Calculations on CrMoC₂ (R-3m, #166) with DFT-PBE yield an energy of formation of 0.1 eV per atom.
Calculations on Ta₂NbP₃ (Pmc2₁, #26) with DFT-PBE yield an energy of formation of -0.5 eV per atom.
Calculations on In₃GaAsSb₃ (Pmm2, #25) with DFT-PBEsol yield an energy of formation of -0.1 eV per atom.
With DFT-PBE, we obtain for CoIr₃Ni₂Si₃ (P3m1, #156) an energy of formation of -0.1 eV per atom.
Calculations on HfWN₂ (C2/m, #12) with AM05 yield an energy of formation of -0.9 eV per atom.
Calculations on HfSnS₄ (P-4m2, #115) with DFT-PBEsol yield an energy of formation of -0.8 eV per atom.
With DFT-PBEsol, we obtain for TlBPAs (R3m) an energy of formation of 0.4 eV per atom.
Calculations on AuAgTl₆ (R-3m, #166) with DFT (r2SCAN) (remark: doubtful: it includes the strain energy of another functional's geometry) yield an energy of formation of 0.1 eV per atom.
With SevenNet-0 (machine-learned potential), we obtain for Zn₂Sc₃AlO₈ (R-3m, #166) an energy of formation of -2.8 eV per atom.
Calculations on Li₂ScTiRh₄ (R-3m, #166) with DFT-PBEsol (remark: doubtful: it includes the strain energy of another functional's geometry) yield an energy of formation of -0.6 eV per atom.
Calculations on YCo₄Si (P-6m2, #187) with PBE+D2 (remark: doubtful: it includes the strain energy of another functional's geometry) yield an energy of formation of -0.3 eV per atom.
With BLYP, we obtain for CoPtNi₂Si₄ (Pm, #6) an energy of formation of -0.4 eV per atom.
Calculations on MgGeNSb (P3m1, #156) with DFT-PBE yield an energy of formation of -0.1 eV per atom.
With DFT-PBE, we obtain for Ge2SnTiO6 (Amm2) an energy of formation of -1.7 eV per atom.
Calculations on AlInAu2Sb4 (P222) with DFT (LDA) (remark: doubtful: it includes the strain energy of another functional's geometry) yield an energy of formation of 0.0 eV per atom.
Calculations on ErPtCu₄ (F-43m, #216) with DFT (LDA) yield an energy of formation of -0.4 eV per atom.
With WC, we obtain for SnWO₅ (I4mm, #107) (remark: doubtful: it includes the strain energy of another functional's geometry) an energy of formation of -1.7 eV per atom.
Calculations on MoFeP₂ (P-3m1, #164) with DFT-PBE yield an energy of formation of -0.5 eV per atom.
Calculations on Pb₂ZrTiO₆ (PZT 50/50) (R3m, #160) with DFT (r2SCAN) yield an energy of formation of -2.7 eV per atom.
With DFT-PBE, we obtain for Ga3AlO6 (Cm) (remark: doubtful: it includes the strain energy of another functional's geometry) an energy of formation of -2.1 eV per atom.
With DFT-PBE, we obtain for SrCo₃Ni₆As₅ (P6₃/mmc, #194) an energy of formation of -0.4 eV per atom.
Calculations on Zr₃TiO₈ (P4/mmm, #123) with SevenNet-l3i5 (machine-learned potential) yield an energy of formation of -3.1 eV per atom.
Calculations on Y₂ScAlN₄ (R-3m, #166) with PET-OMAD-S (machine-learned potential) yield an energy of formation of -1.7 eV per atom.
With DFT-PBE, we obtain for SrPbZr₂O₆ (P4/mmm, #123) an energy of formation of -2.9 eV per atom.
With DFT (LDA), we obtain for Pd₄Au₃Ag₂Sn₃ (P-3m1, #164) (remark: doubtful: it includes the strain energy of another functional's geometry) an energy of formation of -0.2 eV per atom.
Calculations on Ba₃SnTi₂O₉ (Cmmm, #65) with revTPSS (remark: doubtful: it includes the strain energy of another functional's geometry) yield an energy of formation of -2.9 eV per atom.
With DFT-PBEsol, we obtain for TaNbMo6 (P4/mmm) an energy of formation of 0.2 eV per atom.
Calculations on Ge4SeSTe2 (P2/m) with MACE-MPA-0 (machine-learned potential) yield an energy of formation of -0.1 eV per atom.
With DFT-PBEsol, we obtain for Si₃P₄ (P6₃/m, #176) an energy of formation of 0.1 eV per atom.
With MACE-MPA-0 (machine-learned potential), we obtain for MnFeNi₂ (C2/m, #12) (remark: not the ground state) an energy of formation of 0.0 eV per atom.
Calculations on MgSn₅O₆ (Cm, #8) with DFT (LDA) (remark: doubtful: it includes the strain energy of another functional's geometry) yield an energy of formation of -1.7 eV per atom.
With DFT-PBE, we obtain for Pb₄SnSe₅ (I4/mmm, #139) an energy of formation of -0.6 eV per atom.